DFT results

With r2SCAN+rVV10, we obtain for Cmc21 Bi2SiO5(100) on Pbcn Rh2O3(100) an ideal work of separation of 2.41 J m-2, a shortest film–substrate distance of 2.03 angstrom and an interfacial dipole of -1.28 eV.

Calculations on a film of Cr(100) on V(100) with r2SCAN+rVV10 yield an ideal work of separation of 5.46 J m-2, a shortest film–substrate distance of 2.57 angstrom and a Φ(Cr) − Φ(V) of -0.0233 eV.